With PET-MAD-S 1.6 (machine-learned potential), we obtain for NbMoSi$_4$ (space group No. 65) a formation energy from the elements of -0.4 eV per atom.
Calculations on PbAl$_2$SnO$_6$ (space group No. 146) with r²SCAN yield a formation energy from the elements of -2.3 eV per atom.
With HSE06@PBE, we obtain for the (11-20) face of ilmenite-type zinc metagermanate (space group No. 148) (slab thickness = 5.0 Å) an ionisation energy of 8.5 eV.
Calculations on ordered Hf$_{0.5}$Zr$_{0.5}$N (space group No. 129) with PBE yield a DOS within ~0.4 eV of E$_F$ of 0.298 states/eV per atom.
With PBE+D3(BJ), we obtain for K$_4$AgAuP$_2$ (space group No. 12) a Hill-averaged shear modulus G$_H$ of 15.04 GPa, a modulus of elasticity (Hill average) of 38.86 GPa, a maximum zone-centre vibrational frequency of the computational cell of 307.8 cm-1, a Voigt-Reuss-Hill Poisson ratio ν$_{VRH}$ of 0.292, a longitudinal sound speed in the polycrystalline material of 3.548 km s⁻¹ and a polycrystalline transverse sound velocity of 1.923 km s⁻¹.
With PET-MAD-S 1.6 (machine-learned potential), we obtain for BiTaN$_2$S (space group No. 187) an elastic modulus C$_{44}$ of 24.75 GPa and a Voigt-Reuss-Hill Poisson ratio ν$_{VRH}$ of 0.423.
With PBE, we obtain for the (110) surface of CsCl-type MgRh (space group Pm-3m) (10.9 Å film) a calculated bandgap energy of 0.0 eV.
With PBE, we obtain for the (11-20) face of TiTaAlC (space group No. 186) (slab thickness = 6.1 Å) a DOS within ~0.2 eV of E$_F$ of 0.688 states/eV per atom.
Calculations on the (001) face of MnFe$_2$Co$_2$ (space group No. 71) (slab thickness = 18.4 Å) with PBEsol (remark: doubtful) yield an average nearest-neighbor distance of 2.412 angstrom, a z$_{max}$ − z$_{min}$ of the slab's atomic positions of 17.05 angstrom and a shortest interatomic distance of 2.371 angstrom.
With PBE, we obtain for ordered NiGe$_{0.25}$Si$_{0.75}$ (space group No. 6) a formation energy from the elements of -0.4 eV per atom.
Calculations on ordered Ga$_{0.6}$Al$_{0.4}$P (space group No. 8) with PBE yield a calculated maximum bandgap in the neighbourhood of the Fermi energy of 1.565 eV and a calculated HOMO-LUMO gap of 1.565 eV.
With PBE, we obtain for ScInAlGaN$_4$ (space group No. 6) a static ε$_r$ of 12.